Computed values

Calculations on WAlO4 (Cmmm) (+3.6% biaxial strain in the (010) plane) with MACE-MPA-0 (machine-learned potential) (remark: doubtful: it relaxed to a cell whose proportions differ from the given one's by over 8%) yield a ΔE vs. the undeformed cell of 31.65 meV/atom and a mean in-plane normal stress in the tension-positive convention of 12.72 GPa.
Calculations on GaAl3PAs3 (Amm2) (+3% biaxial strain in the (001) plane, other dimensions held) with GFN1-xTB (tight binding) yield a ΔE vs. the undeformed cell of 16.48 meV/atom and a mean in-plane normal stress in the tension-positive convention of 3.602 GPa.
Calculations on chalcostibite CuSbS₂ (uniaxial strain ∥ [010]: -2.4%, transverse dimensions constant) with PBEsol yield a ΔE vs. the undeformed cell of 4.217 meV/atom and a uniaxial stress (tension positive) of -2.881 GPa.
With r2SCAN-L, we obtain for BaBiO2I (I4mm) (+6.75% shear strain between [100] and [001]) a ΔE vs. the undeformed cell of 4.735 meV/atom and a shearing stress of 0.900 GPa.
Calculations on monoclinic ordered Hg₀.₂₅Zn₀.₅Cd₀.₂₅S₀.₂₅Se₀.₇₅ (Cm, no. 8) ((001)-plane biaxial strain: +0.75%) with Stillinger-Weber (force field) yield a ΔE vs. the undeformed cell of 0.885 meV/atom and a mean in-plane normal stress in the tension-positive convention of 0.765 GPa.
With PBEsol+D3(BJ), we obtain for ZnCdP4 (Pc) (+3% shear strain between [010] and [001]) a ΔE vs. the undeformed cell of 2.049 meV/atom and a shearing stress of 1.062 GPa.
Calculations on orthorhombic InGa₃AsBi₃ (Amm2, no. 38) ((001)-plane biaxial strain: +1%) with LDA yield a ΔE vs. the undeformed cell of 1.127 meV/atom and a mean in-plane normal stress in the tension-positive convention of 0.645 GPa.
With r2SCAN, we obtain for hexagonal Al₂CuAgO₄ (P6̄m2, no. 187) ((0001)-plane biaxial strain: +0.5%) a ΔE vs. the undeformed cell of 0.499 meV/atom and a mean in-plane normal stress in the tension-positive convention of 1.897 GPa.
Calculations on orthorhombic ordered Sc₀.₂₅Ga₀.₅Al₀.₂₅N (Cmmm, no. 65) ((010)-plane biaxial strain: +3%) with PET-MAD-S 1.6 (machine-learned potential) yield a ΔE vs. the undeformed cell of 20.05 meV/atom and a mean in-plane normal stress in the tension-positive convention of 10.52 GPa.
Calculations on tetragonal Cd₂MgBeTe₄ (P4̄2m, no. 111) (under biaxial strain of +1.6% in the (001) plane, other dimensions fixed) with PBEsol yield a ΔE vs. the undeformed cell of 4.556 meV/atom and a mean in-plane normal stress in the tension-positive convention of 1.446 GPa.
With EAM (force field), we obtain for tetragonal CuWTi (P4/nmm, no. 129) (under biaxial strain of +3.6% in the (110) plane, other dimensions fixed) a ΔE vs. the undeformed cell of 37.64 meV/atom and a mean in-plane normal stress in the tension-positive convention of 10.24 GPa.
Calculations on trigonal Mg₅CaAs₄ (P3̄m1, no. 164) (under biaxial strain of -4.5% in the (101̄0) plane, other dimensions fixed) with PBEsol yield a ΔE vs. the undeformed cell of 38.67 meV/atom and a mean in-plane normal stress in the tension-positive convention of -6.941 GPa.
Calculations on trigonal HfAgCsF₆ (P312, no. 149) (+6.75% shear, axes [11̄00] and [112̄0]) with r2SCAN yield a ΔE vs. the undeformed cell of 0.971 meV/atom and a shearing stress of 0.236 GPa.
With Stillinger-Weber (force field), we obtain for zinc-blende GaN (F-43m) (+2.4% shear strain between [110] and [001]) a ΔE vs. the undeformed cell of 2.534 meV/atom and a shearing stress of 2.942 GPa.
Calculations on hexagonal ordered GaSe₀.₇₅S₀.₂₅ (P6₃mc, no. 186) (under biaxial strain of +2.4% in the (0001) plane, other dimensions fixed) with rVV10 yield a ΔE vs. the undeformed cell of 9.504 meV/atom and a mean in-plane normal stress in the tension-positive convention of 2.404 GPa.
Calculations on Pb4CdSTe4 (R-3m) (+3% uniaxial strain along [1-100], other dimensions held) with LDA yield a ΔE vs. the undeformed cell of 6.349 meV/atom and a uniaxial stress (tension positive) of 2.164 GPa.
With PBEsol, we obtain for monoclinic ordered In₀.₇₅Ga₀.₂₅Se₀.₂₅S₀.₇₅ (Pm, no. 6) (under biaxial strain of -3% in the (001) plane, other dimensions fixed) (remark: doubtful: it relaxed to a cell whose proportions differ from the given one's by over 8%) a ΔE vs. the undeformed cell of 10.73 meV/atom and a mean in-plane normal stress in the tension-positive convention of -2.745 GPa.
Calculations on orthorhombic TeO₂ (Fdd2, no. 43) (+4.5% shear, axes [100] and [010]) with r2SCAN yield a ΔE vs. the undeformed cell of 11.06 meV/atom and a shearing stress of 4.957 GPa.
With PET-OMat-S (machine-learned potential), we obtain for wurtzite CdSe (P6₃mc, no. 186) ((101̄0)-plane biaxial strain: +0.5%) a ΔE vs. the undeformed cell of 0.322 meV/atom and a mean in-plane normal stress in the tension-positive convention of 0.340 GPa.
With rev-vdW-DF2, we obtain for tetragonal TiGeO₄ (I4̄m2, no. 119) ((001)-plane biaxial strain: -1.2%) a ΔE vs. the undeformed cell of 2.689 meV/atom and a mean in-plane normal stress in the tension-positive convention of -3.220 GPa.
With SG4, we obtain for brownmillerite Sr2In2O5 (Ima2) (-0.8% uniaxial strain along [100]) a ΔE vs. the undeformed cell of 0.361 meV/atom and a uniaxial stress (tension positive) of -0.804 GPa.
With PET-OMat-S (machine-learned potential), we obtain for tetragonal ordered Mg₀.₂₅Cd₀.₅Hg₀.₂₅S (I4̄2m, no. 121) ((001)-plane biaxial strain: -0.5%) a ΔE vs. the undeformed cell of 0.196 meV/atom and a mean in-plane normal stress in the tension-positive convention of -0.247 GPa.
Calculations on rhombohedral Mg₇Se₂Te₅ (R3m, no. 160) (+1.8% shear, axes [112̄0] and [0001]) with PBEsol yield a ΔE vs. the undeformed cell of 0.330 meV/atom and a shearing stress of 0.189 GPa.
With PET-OMat-S (machine-learned potential), we obtain for ilmenite-type MgGeO₃ (-0.5% uniaxial deformation along [0001]) a ΔE vs. the undeformed cell of 0.182 meV/atom and a uniaxial stress (tension positive) of -1.174 GPa.